First-principles data

Within r2SCAN meta-GGA, the vacancy–C complex (V_Al–C_i) in monoclinic intermetallic AuAl (space group P21/m, no. 11) (2e-site Al vacancy, first neighbor Au at 2.59 Å, β of 92°) (remark: not checked against measurements; a lower pair with a displaced host atom isn't counted; may depend on the cell's size; only metastable, as the same atoms are lower as a pair) is found to have a formation energy relative to that of C's most stable site (extreme Au-rich limit, where a native defect costs no energy) of 0.98 eV, a formation energy relative to that of C's most stable site (extreme Al-rich limit, where a native defect costs no energy) of 2.91 eV and a formation energy relative to that of C's most stable site (chemical potentials midway between their two extremes) of 1.94 eV.